DFT results

[HSE06] Mg2CdHgSe4 (Cm): CBM effective mass = 0.15 mₑ
[r2SCAN] Nb3MoRu (Cmcm): E_form = -0.3 eV/atom
[PBEsol] In8NAs7 (R3): volume per atom = 24 Å³ per atom
[HSE06] silver gallium selenide (C2/m): density of states within about 0.4 eV of the Fermi energy = 0.215 states/eV per atom
[PBEsol] MgRh2PdB (P4/mmm), neutral vacant boron site (VB), 30-atom cell, from the pure elements: ΔEf = 1.4 eV
[HSE06] Fr2NiCl6 (110) surface (Fm-3m), 14.5 Å film: surface energy γ = 0.1 J/m²
[PBEsol] vanadium dioxide(R), (001)-oriented surface, 5.6 Å film: work function φ = 4.8 eV [measured: VO2 (P21/c): work function 4.81 eV]
[SevenNet-0 (machine-learned potential)] Au5Zn2 (C2/c) (remark: without LO-TO splitting): highest optical phonon frequency at Γ = 159 cm⁻¹
[PET-MAD-S 1.6 (machine-learned potential)] Au6Ag5In (Immm): volume per atom = 18 Å³ per atom
[HSE06] lead diselenide (I4/mcm), bismuth dopant on a lead site (BiPb), 1 in 8: calculated ε(lowest unoccupied) − ε(highest occupied) = 0.000 eV
[r2SCAN] tetragonal Heusler FeRh2Sn (100) surface, 4.1 Å film: net spin moment = 1.2 μB per atom
[HSEsol] Ca5Mg4Y (110) surface (P4/mmm), 10.9 Å film (remark: doubtful): density of states within about 0.2 eV of the Fermi energy = 0.798 states/eV per atom